Calculated properties

Within r2SCAN, an interstitial Pd atom (Pd(i)) in rhombohedral BaTiO3 is found to have a closest palladium–oxygen distance, charge state +4 of 1.95 angstrom, a closest palladium–oxygen distance, charge state +3 of 1.94 angstrom, a closest palladium–oxygen distance, charge state +2 of 2.01 angstrom, a closest palladium–oxygen distance, charge state +1 of 2.13 angstrom and a closest palladium–oxygen distance, charge state 0 of 1.98 angstrom.

Within DD-RSH-CAM, Pd on the Ta site (PdTa) in B-Ta2O5 [C2/c] is found to have a closest palladium–oxygen distance, charge state -2 of 1.93 angstrom, an off-center distance of the Pd dopant, charge state -2 of 0.16 angstrom, a closest palladium–oxygen distance, charge state -3 of 2.08 angstrom, an off-center distance of the Pd dopant, charge state -3 of 0.10 angstrom, a closest palladium–oxygen distance, charge state -4 of 2.14 angstrom and an off-center distance of the Pd dopant, charge state -4 of 0.20 angstrom.

Pd on the Te site (PdTe) in alpha-TeO2 [P4_12_12] was studied in HSE06 (remark: this charge state isn't settled), where its closest palladium–oxygen distance, charge state -2 equals 2.01 angstrom, its off-center distance of the Pd dopant, charge state -2 equals 0.57 angstrom, its closest palladium–oxygen distance, charge state -3 equals 2.12 angstrom, its off-center distance of the Pd dopant, charge state -3 equals 0.63 angstrom, its closest palladium–oxygen distance, charge state -4 equals 2.07 angstrom and its off-center distance of the Pd dopant, charge state -4 equals 1.03 angstrom.

Within r2SCAN, an interstitial Pd atom (Pd(i)) in WO3 [P2_1/c] is found to have a closest palladium–oxygen distance, charge state +4 of 1.97 angstrom, a closest palladium–oxygen distance, charge state +3 of 2.00 angstrom, a closest palladium–oxygen distance, charge state +2 of 2.01 angstrom, a closest palladium–oxygen distance, charge state +1 of 2.14 angstrom and a closest palladium–oxygen distance, charge state 0 of 2.10 angstrom.